DFT results

AgHg2BSe4 (102) surface (space group I-4, No. 82), Se-terminated, with AgHg2BSe2 beneath, from the bulk band edges | HSE06 | valence band maximum below the vacuum level: 5.73 eV
MnFeGe (space group P-3m1, No. 164), isolated Ga impurity | r2SCAN (remark: it replaces Ge) | solution energy at the solubility limit: 0.07 eV | misfit volume ΔV: -0.9 Å³ per solute atom
SnTaO3 (space group C2, No. 5), hydrogen interstitial defect, in the growth environment that most promotes this defect | r2SCAN with HSE06 band edges | charge-state +1 formation energy (EF at the VB maximum): -0.04 eV | charge-state 0 formation energy (EF at the VB maximum): 0.02 eV
Sr2NiTeO6 (111) surface (space group Fm-3m, No. 225), terminated by half a layer of Ni, with SrO3 beneath | r2SCAN+U | on-site magnetic moment μ of the outermost Ni atoms: 1.51 Bohr magnetons
CuGa2O(SeO3)3 (010) surface (space group Pmna, No. 53), terminated by half a layer of O, with Se, Ga, 2 O, half a layer of O and O beneath | r2SCAN | outward displacement of the outermost O atoms relative to the slab centre: -0.25 Å
Mg3MnNi2 (111) surface (space group Fd-3m, No. 227), terminated by half a layer of Mn, with 3 Mg beneath | r2SCAN | workfunction: 3.35 eV
NASICON-type MnTi4(PO4)6 (01-12) surface, P-terminated, with 2 O beneath, from the bulk band edges | r2SCAN+U | valence band maximum below the vacuum level: 9.53 eV
PrPt (110) surface (space group Cmcm, No. 63), Pr-terminated, with Pt beneath | r2SCAN | mean tensile surface stress (τ11 + τ22)/2: 1.4 N/m
Mg2CoRh5B2 (space group P4/mbm, No. 127), isolated P impurity | r2SCAN (remark: it replaces Co; with a chemical potential of -0.5 eV for the replaced atom) | impurity solution energy relative to its pure element: -2.85 eV
Na6MgS4 (space group P63mc, No. 186), magnesium self-interstitial | r2SCAN with HSE06 band edges (remark: further charges may be stable) | (0/+2) charge transition level above the VBM: 3.32 eV | (0/+2) charge transition level below the CBM: 0.24 eV
Hf2TiS6 (space group C2/m, No. 12), titanium-on-hafnium antisite defect, in the growth environment that most promotes this defect | r2SCAN+rVV10 with HSE06 band edges | charge-state +2 formation energy (EF at the VB maximum): 0.55 eV | charge-state 0 formation energy (EF at the VB maximum): 0.14 eV | charge-state -1 formation energy (EF at the VB maximum): 1.48 eV
MnFeS2 (space group P-4m2) | HSE06 | calculated monolayer energy gap: 2.69 eV
SrMgF4 (010) surface (space group Cmc21, No. 36), F-terminated, with SrF beneath, from the bulk band edges | r2SCAN | valence band maximum below the vacuum level: 8.82 eV
Si2TeSe3 (40-1) surface (space group Cm, No. 8), Se-terminated, with Se beneath, from the bulk band edges | r2SCAN+rVV10 | valence band maximum below the vacuum level: 5.81 eV
full-Heusler Co2FeGe (111) surface, Ge-terminated, with Co beneath | r2SCAN | workfunction: 5.01 eV
Sc2WO6 (space group P42/mnm, No. 136), scandium self-interstitial | DD-RSH-CAM (remark: further charges may be stable) | (+2/+3) charge transition level above the VBM: 3.45 eV | (+2/+3) charge transition level below the CBM: 1.42 eV | (+1/+2) charge transition level above the VBM: 4.07 eV | (+1/+2) charge transition level below the CBM: 0.80 eV
AgVO3·H2O (space group Pnma), C on O's site, site 4c at 0.12 0.25 0.95 | r2SCAN+rVV10 with HSE06 band edges | no. of unpaired electrons for defect charge +2: 0.00 | no. of unpaired electrons for defect charge +1: 1 | no. of unpaired electrons for defect charge 0: 2 | no. of unpaired electrons for defect charge -1: 1 | no. of unpaired electrons for defect charge -2: 0.00
InSiTe (space group R-3m, No. 166), hydrogen interstitial defect | r2SCAN+rVV10 with HSE06 band edges | (-1/+1) charge transition level above the VBM: 0.30 eV | (-1/+1) charge transition level below the CBM: 0.60 eV
rhombohedral BiI3, bismuth-site lanthanum, in equilibrium with the host's decomposition products | r2SCAN+rVV10 with HSE06 band edges (remark: further charges may be stable) | defect formation energy E^f for a mid-gap Fermi level: 0.35 eV
Y2ZnS4 (space group Pnma, No. 62) | r2SCAN with HSE06 band edges | p-type doping limit above the VBM: 0.53 eV | depth of the n-type pinning level below EC: 0.34 eV
Sn3Ge (space group P-4m2), (001) surface, ending in Sn over Sn and Ge | r2SCAN | workfunction: 4.34 eV
FeSnRuO6 (space group P42nm), (001) surface, ending in half a plane of SnO2 over FeO2 | r2SCAN | workfunction: 5.67 eV
EuCu4Al8 (100) surface (space group I4/mmm, No. 139), Al-terminated, with Al and 4 Cu beneath and, on the other side, EuAl4-terminated, with Al beneath | r2SCAN | mean E_surf: 1.14 J m⁻² | mean surface stress (fxx + fyy)/2 (tension positive): 2.0 N/m
4H-SiC (space group P63mc), P on Si's site next to interstitial H | r2SCAN | E_bind for P_{Si}^{•} + H_{i}^{•} -> (P_{Si}-H_{i})^{••} (> 0 is attractive): -0.38 eV | E_bind for P_{Si}^{•} + H_{i}′ -> (P_{Si}-H_{i})^{×} (> 0 is attractive): 0.44 eV
CaGa2Se4 (space group I422, No. 97), selenium self-interstitial | HSE06 | (+1/+2) charge transition level above the VBM: 1.34 eV | (+1/+2) charge transition level below the CBM: 1.29 eV | (0/+1) charge transition level above the VBM: 1.99 eV | (0/+1) charge transition level below the CBM: 0.64 eV | (-1/0) charge transition level above the VBM: 2.32 eV | (-1/0) charge transition level below the CBM: 0.31 eV
Ba2CaC6O6N6 (space group R-3), (01-12) surface, ending in O (out of BaO) over Ba (out of BaO) and C, from the bulk band edges | HSE06 | valence band maximum below the vacuum level: 7.17 eV
Ba0.5Ca0.5WO4 (space group C2/c, No. 15), random solid solution | r2SCAN | cell volume per atom: 14.9 Å3/atom
MgBeSi2P4 (space group I-4), P vacancy | r2SCAN with HSE06 band edges (remark: further charges may be stable) | (0/+1) charge transition level above the VBM: 0.93 eV | (0/+1) charge transition level below the CBM: 1.05 eV | (-1/0) charge transition level above the VBM: 1.46 eV | (-1/0) charge transition level below the CBM: 0.52 eV
Hf2Ru3Sb2 (01-12) surface (space group R3m, No. 160), terminated by half a layer of Ru, with 2 Hf beneath, from the bulk band edges | HSE06 | electron affinity (EA): 2.49 eV
Cu2MnGeS4 (space group Pmn21), (120) surface, ending in CuS over MnS and S, from the bulk band edges | HSE06 | valence band maximum below the vacuum level: 5.71 eV
chalcopyrite AgInS2 (102) surface, AgInS2-terminated, with AgInS2 beneath, from the bulk band edges | r2SCAN | valence band maximum below the vacuum level: 5.92 eV
K2SnBr6 (101) surface (space group P4/mnc, No. 128), Br-terminated, with KBr beneath, from the bulk band edges | r2SCAN+rVV10 | valence band maximum below the vacuum level: 6.77 eV